DFT results

## SnMoSe₄ (Cm), 2D slab, 4 layers
rVV10 results
electron work function: 5.49 eV

## Sc₂As (P4/nmm), (001) surface plane, 14.8 Å film
DFT (PBEsol) results
calculated electronic band gap: 0.00 eV

## SrCaGaSi (Amm2), Na substituting for Ca, 1 in 7
PET-OMAD-S (machine-learned potential) results
ΔE_sub: 0.99 eV

## KGaPH (P3m1), As_P, 25% As
HISS results
remark: doubtful: differences from other cells or methods may come from unequal k-meshes, smearings or other settings
calculated largest spacing between adjacent energy levels near the Fermi level: 3.000 eV
calculated ε(lowest unoccupied) − ε(highest occupied): 3.000 eV

## Ta₇Mo (P4/mmm), Re_Mo, 1 in 4
DFT (PBEsol) results
ΔE_sub: -0.57 eV

## Mg2InGa (P4/mmm), Zn substituting for In, 25% Zn
r2SCAN meta-GGA results
DOS within ~0.4 eV of EF: 0.315 states/eV per atom

## ZrSSe (P3m1), Cl substituting for Se (site 5 of 5), 1 in 15
DFT-LDA results
remark: doubtful
net spin magnetic moment per cell: 0.000 μB
maximum atom-resolved spin moment: 0.000 μB

## Ti₂Nb₂CN₃ (P4/mmm), (110) surface plane, 8.6 Å film
r2SCAN meta-GGA results
DOS within ~0.2 eV of EF: 0.426 states/eV per atom

## SC16 gallium arsenide, (001) surface plane, 6.9 Å film
r2SCAN meta-GGA results
ionization potential (IP): 5.49 eV
lab value: GaAs (F-43m): ionisation energy = 5.4 eV ((001) face, c(2x8) reconstruction, corrected value, ultraviolet photoemission)

## NaCaP (F4̄3m), (110) surface plane, 9.5 Å film
optB88-vdW results
ionization potential (IP): 3.98 eV

## Hf2ZrCoCu2Al3 (Amm2), (010) surface, 11.1 Å film
r2SCAN meta-GGA results
DOS within ~0.2 eV of EF: 0.613 states/eV per atom

## PdNiCu2 (R-3m), (11-20) surface, 5.2 Å film
r2SCAN meta-GGA results
electron work function: 4.50 eV